Computed values

compound, symmetry, case, functional, remark, e²qQ/h for ¹¹B [MHz]
BN, F-43m, "Si on B's site next to a vacancy of B, charge 0, spin 1, about Cs symmetry, nucleus: B with 4 N at 1.51 to 1.58 Å, 4.1 Å from the atom with the most spin, mean of 2 alike", DD-PBE0 on HSE06 geometries, "the sign means little, as η is near 1", 0.65